First-principles data

SrLaPt2 (P21/m, no. 11)
functional: r2SCAN meta-GGA
colour CIELAB (L*): 73
colour CIELAB (a*): -1
colour CIELAB (b*): -4
colour CIELAB (C*): 4

Sc2CoCu (P4/mmm, no. 123)
functional: r2SCAN meta-GGA
colour CIELAB (L*): 72
colour CIELAB (a*): 3
colour CIELAB (b*): 2
colour CIELAB (C*): 3

CaMg3Ag2 (P63/mmc, no. 194)
functional: r2SCAN meta-GGA
colour CIELAB (L*): 89
colour CIELAB (a*): 3
colour CIELAB (b*): -3
colour CIELAB (C*): 4

SrCuAs2 (Cmcm, no. 63)
functional: r2SCAN meta-GGA
colour CIELAB (L*): 70
colour CIELAB (a*): 4
colour CIELAB (b*): 8
colour CIELAB (C*): 9

YRu2B2 (I4/mmm, no. 139)
functional: r2SCAN meta-GGA
colour CIELAB (L*): 69
colour CIELAB (a*): -4
colour CIELAB (b*): 4
colour CIELAB (C*): 5

LaNiSi3 (Cmmm, no. 65)
functional: r2SCAN meta-GGA
colour CIELAB (L*): 77
colour CIELAB (a*): 0.00
colour CIELAB (b*): 6
colour CIELAB (C*): 6

Y3Rh7Cu2 (R-3m, no. 166)
functional: r2SCAN meta-GGA
colour CIELAB (L*): 84
colour CIELAB (a*): 0.00
colour CIELAB (b*): 4
colour CIELAB (C*): 4

Pt3CuBe2 (P4/mmm, no. 123)
functional: r2SCAN meta-GGA
colour CIELAB (L*): 79
colour CIELAB (a*): -1
colour CIELAB (b*): -2
colour CIELAB (C*): 2

IrInSn (F-43m, no. 216)
functional: r2SCAN meta-GGA
colour CIELAB (L*): 71
colour CIELAB (a*): -1
colour CIELAB (b*): 1
colour CIELAB (C*): 2

Sc2H4S (R-3m, no. 166)
functional: r2SCAN meta-GGA
colour CIELAB (L*): 60
colour CIELAB (a*): -1
colour CIELAB (b*): -1
colour CIELAB (C*): 2

Sc3ZnAl3Si2 (P-62m, no. 189)
functional: r2SCAN meta-GGA
colour CIELAB (L*): 80
colour CIELAB (a*): -4
colour CIELAB (b*): 4
colour CIELAB (C*): 6

ZrTi2In (P4/mmm, no. 123)
functional: r2SCAN meta-GGA
colour CIELAB (L*): 79
colour CIELAB (a*): -2
colour CIELAB (b*): 3
colour CIELAB (C*): 4